- hydroxylated α-cristobalite SiO2(101) (single silanols, 4.9 OH/nm²), loss peak (mostly the O-H stretch of weakly hydrogen-bonded OH bonded to Si) in the infrared difference spectrum (after less before, reacting groups only, field normal to the surface, 20 cm-1 line width) of the step O-SiMe3* + Sn(NMe2)4 → O-Sn(NMe2)3* + SiMe3(NMe2) (earlier: SiMe3(NMe2) binds at O-H and loses NMe2 as HNMe2), computational cell 1.6 nm² in area: r2SCAN+rVV10 (remark: such values missed their lab check in r2SCAN+rVV10; the product may have lower forms) ω_harm 3695 cm⁻¹